Computed values

[hybrid DFT (HSE06)] hafnon (HfO4Si), Ti_Hf-Y_Hf, charge 0, spin 1/2, about C1 symmetry: combined contribution of all hafnium atoms to the net spin magnetisation = 0.00 electrons, combined contribution of all oxygen atoms to the net spin magnetisation = 1.03 electrons, combined contribution of all silicon atoms to the net spin magnetisation = -0.01 electrons, combined contribution of all titanium atoms to the net spin magnetisation = -0.02 electrons, combined contribution of all yttrium atoms to the net spin magnetisation = 0.00 electrons
[r2SCAN on HSE06 geometries] ferroelectric orthorhombic HfO2, La_Hf-Y_Hf, charge -1, spin 1/2, about C1 symmetry (remark: this charge is never the stable one; the electron may be partly the host's own): combined contribution of all hafnium atoms to the net spin magnetisation = -0.01 electrons, combined contribution of all lanthanum atoms to the net spin magnetisation = 0.04 electrons, combined contribution of all oxygen atoms to the net spin magnetisation = 0.98 electrons, combined contribution of all yttrium atoms to the net spin magnetisation = -0.01 electrons